DFT results

crystal & system & method & remark & result \\
\hline
SiO$_2$(101) surface (α-cristobalite) bearing 4.9 OH/nm² as single silanols & reaction O-Si(nPr)(OMe)2* + H2O → O-Si(OH)(OMe)2* + C3H8 (co-reactant's ligand exchange; following O-H* + Si(nPr)(OMe)3 → O-Si(nPr)(OMe)2* + MeOH; the grafted Si is bonded to one O of the surface), A = 1.63 nm² per surface cell & transition-state theory on r2SCAN+rVV10 & this method missed its lab check on barriers; a higher saddle may lie on the way & log10 of the rate constant of crossing the barrier in s⁻¹ (from the adsorbed state, 300 °C) -6.7; log10 of the rate constant of crossing the barrier in s⁻¹ (from the adsorbed state, 400 °C) -3.9 \\
Si(001)-(2×1):H at an in-plane strain of −3.0% & reaction SiCl2(g) + H* → SiHCl2* (insertion in a surface bond) at a surface Si atom, A = 2.22 nm² per surface cell & transition-state theory on rev-vdW-DF2//r2SCAN+rVV10 & not checked against measurements & log10 of the rate constant of crossing the barrier in s⁻¹ (from the adsorbed state, 800 °C) 9.8; log10 of the rate constant of crossing the barrier in s⁻¹ (from the adsorbed state, 1000 °C) 10.2 \\
otherwise clean Si$_{0.5}$Ge$_{0.5}$(001)(2×1) of an unrelaxed epilayer lattice-locked to silicon, −2.0% biaxial strain & reaction H* + H* → H2(g) (recombinative desorption) at neighbouring atoms of two dimers in one row (Si-H and Ge-H), A = 2.36 nm² per surface cell & transition-state theory on RPBE//r2SCAN+rVV10 & r2SCAN+rVV10 missed its lab check on barriers; a higher saddle may lie on the way; one random arrangement of the alloy & log10 of the rate constant of crossing the barrier in s⁻¹ (400 °C) 1.2; log10 of the rate constant of crossing the barrier in s⁻¹ (600 °C) 4.2; log10 of the rate constant of crossing the barrier in s⁻¹ (800 °C) 6.1; log10 of the rate constant of crossing the barrier in s⁻¹ (1000 °C) 7.4 \\
clean Si(001)-2×1, with one C atom just under the site & reaction BH3(g) → BH2* + H* (dissociative adsorption) at the two atoms of one dimer (bare Si and bare Si), 2.36 nm² cell & transition-state theory on rev-vdW-DF2//r2SCAN+rVV10 & r2SCAN+rVV10 missed its lab check on barriers & log10 of the rate constant of crossing the barrier in s⁻¹ (from the adsorbed state, 400 °C) 11.4; log10 of the rate constant of crossing the barrier in s⁻¹ (from the adsorbed state, 600 °C) 11.7; log10 of the rate constant of crossing the barrier in s⁻¹ (from the adsorbed state, 800 °C) 11.9; log10 of the rate constant of crossing the barrier in s⁻¹ (from the adsorbed state, 1000 °C) 12.1 \\
(0001) face of beta-Si$_3$N$_4$ carrying 6.0 OH and 6.0 NH groups per square nanometer & etch step (*N)SiF3 + HF(g) + H2O(g) → *NH + H2O(g) + SiF4(g) (HF breaking the last Si-N back bond, with H2O as the proton's relay; once the site has reacted with 2 HF), simulation cell of 1.50 nm² & transition-state theory on rev-vdW-DF2//r2SCAN+rVV10 & r2SCAN+rVV10 missed its lab check on barriers; the surface is metastable, as it has a lower form & log10 of the rate constant of crossing the barrier in s⁻¹ (from the adsorbed state, 25 °C) -5.7; log10 of the rate constant of crossing the barrier in s⁻¹ (from the adsorbed state, 250 °C) 1.6; log10 of the rate constant of crossing the barrier in s⁻¹ (from the adsorbed state, 600 °C) 5.6 \\
Ge(001)-(2×1):H surface, apart from the reacting sites & reaction Cl* + H* → HCl(g) (recombinative desorption; both atoms leave one Ge atom) with both atoms from the first of two neighbouring top atoms that aren't dimerised (GeH-Cl and GeH-H), A = 2.56 nm² per surface cell & transition-state theory on rev-vdW-DF2//r2SCAN+rVV10 & r2SCAN+rVV10 missed its lab check on barriers & log10 of the rate constant of crossing the barrier in s⁻¹ (300 °C) -0.2; log10 of the rate constant of crossing the barrier in s⁻¹ (400 °C) 1.9; log10 of the rate constant of crossing the barrier in s⁻¹ (500 °C) 3.4 \\